Simulation summary

Within PET-OMat-S (machine-learned potential), monoclinic NiRuGe2 [P2_1/m, #11] is found to have a lowest optical phonon frequency at Γ (imaginary shown as negative) of 93.39 cm⁻¹.